- monoclinic gallium oxide, Be_Ga–C_O center, charge 0, spin 1/2, on the Ga site with 4 O at a mean 1.84 Å and the O site with 3 Ga at a mean 1.87 Å, about C1 symmetry, nucleus: O with 1 C at 1.47 Å and 3 Ga at 1.99 to 2.23 Å, 1.47 Å from the atom with the most spin: HSE06 (remark: this charge is never the stable one) isotropic hyperfine parameter a for ¹⁷O -7.56 MHz, ¹⁷O anisotropic hfi parameter (A∥ − a)/2 -9.08 MHz, eQV_zz/h at the ¹⁷O nucleus -6.62 MHz, asymmetry parameter of the electric-field-gradient (EFG) tensor 0.43, Voronoi spin population of the atom 0.051 electrons, local s-channel spin population (PAW-sphere projection) 0.001 electrons
- aqueous-phase scission of the indium–phosphorus bond in In(OH)2(H2O)-PH2 (a molecular model for InP) by the OH⁻ ion, 2 further explicit waters, etchant at 1 mol/L, an alternative to the lowest path found, hydrolysis: PBE0-D3(BJ)/SMD//B3LYP-D4 (remark: this method missed its lab check; the vibrations don't confirm a saddle; the metal has fewer neighbors than in many solids, so may react far more easily than its film; the metal may hold too few waters; ωB97M-V's barriers on metals are below measured ones) largest free energy barrier at 25 °C measured from the reactants or any preceding minimum 113.9 kJ mol⁻¹
- reaction C6H6* → CHCHCHCHCHCH* on Ir(100): RPBE//rev-vdW-DF2 barrier height from the adsorbed reactant to the transition state 1.56 eV, E_TS − E(gas-phase reactant) 0.14 eV
- amorphous organosilicate dielectric (SiCOH) with a CH2 bridge fraction of 0.25 (model composition Si32C16O48H32), reaction Si-C + CH3OH → Si-OCH3 + H-C of one molecule with one Si-C bond, at one 1.86 Å bond picked for a low transition state, with the attacked Si bonded to 3 O and 1 C, and the leaving C to 2 H and 2 Si at angles of 110°, 110° and 112° to the bond: r2SCAN+rVV10 (remark: the glass is a bond-switching model) calculated HOMO–LUMO gap at Γ of the initial molecule-free cell 5.43 eV, calculated zone-centre energy gap of the cell before the neighbouring molecule reacts 4.98 eV, calculated zone-center band gap of the transition-state supercell 5.24 eV, calculated band gap E_g of the simulation cell (Γ point, product) 5.45 eV
- aluminum nitride (AlN), Mg_Al–S_N center, charge +1, spin 1/2, about Cs symmetry, nucleus: Al with 4 N at 1.87 to 1.90 Å, 1.9 Å from the atom with the most spin, mean of 2 alike: PBEsol on HSE06 geometries (remark: the isotropic part lacks core polarization) ²⁷Al isotropic hyperfine coupling constant -17.5 MHz, ²⁷Al anisotropic hyperfine constant b (A∥ = a + 2b) 0.39 MHz
- reaction chd* → cyclo[CH2CHCHCHCHCH]* + H* on Ru(0001) precovered with 1.9 (MeCp) per nm², 1.59 nm² cell, chd: 1,3-cyclohexadiene: harmonic transition-state theory on rev-vdW-DF2 (remark: this method missed its lab check on clean surfaces' barriers; any barrier to entering the layer is left out; may be too fast, as any rise to the separated fragments isn't counted) log₁₀ of the reaction probability per gas-surface collision at 300 °C, without blocking by the layer 0.0
- N2O* dissociation to N2* + O* on O/Rh(111) with an initial coverage of 9.9 O atoms/nm², 1.01 nm² cell: rev-vdW-DF2 (remark: this method missed its lab check on clean surfaces' barriers; the barrier may be far too high, as the path may not begin at the reactant's lowest pose; the layer rearranges into a higher form than its reference, and a lower one may exist; the search may have missed a lower arrangement of the layer; it binds differently on the clean surface) ΔE_a,app (covered − clean), with gas-phase reference states 1.24 eV
- gaseous WO(NMe2)2, name: bis(dimethylamido)oxotungsten: G0W0@ωB97X-D3(BJ)//ωB97X-D3(BJ) (remark: not checked against measurements) negative of the energy of occupied level 13 relative to vacuum, counted from the highest, degenerate levels grouped 16.1 eV, negative of the energy of occupied level 14 relative to vacuum, counted from the highest, degenerate levels grouped 16.7 eV, negative of the energy of occupied level 15 relative to vacuum, counted from the highest, degenerate levels grouped 20.5 eV, negative of the energy of occupied level 16 relative to vacuum, counted from the highest, degenerate levels grouped 23.3 eV, negative of the energy of occupied level 17 relative to vacuum, counted from the highest, degenerate levels grouped 26.9 eV, negative of the energy of occupied level 18 relative to vacuum, counted from the highest, degenerate levels grouped 27.9 eV